LuTiSi (space group P4/nmm, No. 129) / DFT-PBEsol / shear modulus 55 GPa / Young's modulus 140 GPa
Sr$_{2}$HfGeO$_{6}$ (space group Fm$\bar{3}$m, No. 225) / DFT-r2SCAN / bulk modulus 188 GPa
NaLiMgSnSe$_{4}$(100) slab (space group I$\bar{4}$, No. 82) / r²SCAN+rVV10 / ionization potential 6.24 eV
Ca3Y2S6 (space group C2/m), neutral S vacancy, S-rich / DFT-r2SCAN / defect formation energy 5.16 eV
Ta$_{16}$Au$_{3}$C$_{8}$Sb$_{3}$ (space group Imm2, No. 44) / DFT-r2SCAN / net moment 0.00 μB per atom
Ba$_{3}$SnTe$_{5}$ (space group P6$_{3}$, No. 173) / r²SCAN+rVV10 / energy of formation -1.45 eV per atom
ordered Cs$_{0.5}$Rb$_{0.5}$CO$_{2}$ (space group Pmc2$_{1}$, No. 26) / r²SCAN+rVV10 / hole self-trapping energy 1.23 eV / depth of the self-trapped hole's level 3.11 eV
MgBeTe$_{2}$ (space group I$\bar{4}$2d, No. 122), antimony on the tellurium site / r²SCAN+rVV10, against HSE06's band edges / defect's donor level, below the conduction-band bottom 2.53 eV / dopant acceptor level above the valence-band top 0.97 eV / defect's deepest level, from the nearer band edge 0.97 eV
Ba3SrGa2Sb2O12 (space group Pn-3m) / DFT-r2SCAN / density 6.94 g/cm³ / energy above competing phases 17 meV/atom / cohesive energy 5.07 eV/atom
SrLa7Ti8Sb8O48 (space group P1) / DFT-HSE06 / volume 13.6 Å³ per atom
LiMgScTeO$_{6}$ (space group R3, No. 146) / DFT-r2SCAN / density 4.56 g/cm³ / energy above competing phases 39 meV/atom / cohesive energy 5.06 eV/atom
Ba$_{5}$Ti$_{4}$O$_{11}$(O$_{2}$)$_{2}$ (space group C2/m, No. 12) / r²SCAN+rVV10 / density 5.79 g/cm³ / energy above competing phases 53 meV/atom / cohesive energy 6.19 eV/atom
ordered W$_{0.5}$Mo$_{0.5}$Te$_{2}$(0001) slab (space group P$\bar{6}$m2, No. 187) / r²SCAN+rVV10 / surface energy 0.19 J/m²
Mo2AuN (space group R-3m, No. 166) / DFT-r2SCAN / energy of formation -0.18 eV per atom
TlBa$_{2}$TaNb$_{2}$O$_{10}$ (space group Pmma, No. 51) / DFT-r2SCAN / volume 15.4 Å³ per atom
Bi2O3 (space group Pbcn), ion: Cu, by: interstitial, directions: 1 / a search for hops corrected in HSE06 (with a learned potential, which alone relaxed some or all structures) / migration barrier for interstitial Cu along the easiest path, by HSE06 0.58 eV
Ni$_{4}$Pt$_{7}$(10$\bar{1}$) slab (space group P$\bar{1}$, No. 2) / DFT-r2SCAN / surface energy 1.85 J/m²
Cd$_{6}$GeTe$_{8}$ (space group P$\bar{4}$2m, No. 111) / r²SCAN+rVV10 / volume 34.4 Å³ per atom
Zn$_{3}$Ga$_{4}$Ge$_{6}$N$_{14}$ (space group P3, No. 143) / DFT-HSE06 / computed band gap 3.34 eV
Rb$_{2}$CuSb (space group Cmcm, No. 63) / DFT-r2SCAN / energy of formation -0.39 eV per atom
MgSc$_{8}$(SH)$_{6}$S$_{10}$ (space group C2, No. 5) / DFT-r2SCAN / net moment 0.00 μB per atom
Nb$_{10}$O$_{23}$(110) slab (space group C2/m, No. 12) / DFT-r2SCAN / work function 3.99 eV
Ag8Hg3RhSn4Te8Se8 (space group C2) / r²SCAN+rVV10 / computed band gap 0.00 eV
Sm$_{3}$NiAl$_{3}$Si$_{2}$(10$\bar{1}$0) slab (space group P$\bar{6}$2m, No. 189), non-spin-polarized / DFT-r2SCAN / work function 2.87 eV
ordered Ba$_{0.5}$Sr$_{0.5}$CN$_{2}$ (space group P4/nbm, No. 125) / DFT-r2SCAN / density 4.19 g/cm³ / energy above competing phases 20 meV/atom / cohesive energy 5.72 eV/atom
La$_{12}$AlGe$_{8}$Si$_{3}$ (space group Amm2, No. 38) / DFT-r2SCAN / volume 26.9 Å³ per atom
ZnIr$_{2}$S$_{4}$(100) slab (space group Fd$\bar{3}$m, No. 227) / DFT-r2SCAN (remark: may be polar) / surface energy 1.22 J/m²
Mn$_{3}$GaB (space group Pm$\bar{3}$m, No. 221) / DFT-r2SCAN / net moment 1.94 μB per atom
V$_{3}$Mo$_{3}$Te$_{2}$Se$_{10}$ (space group P31m, No. 157) / DFT-r2SCAN (remark: the magnetic order is undecided) / largest atomic moment 1.25 μB / magnetisation 0.09 T / size of the spin polarisation at Fermi level 76 % / lead of parallel spins over the best other order 0.0 meV per magnetic atom
BaSrInO$_{3}$Cl (space group P4/nmm, No. 129) / r²SCAN+rVV10 / computed band gap 2.97 eV
In$_{2}$SiO$_{4}$F$_{2}$ (space group Pnma, No. 62) / DFT-r2SCAN / net moment 0.00 μB per atom
Mn$_{4}$Al$_{3}$ (space group C2/m, No. 12) / DFT-r2SCAN / volume 14.4 Å³ per atom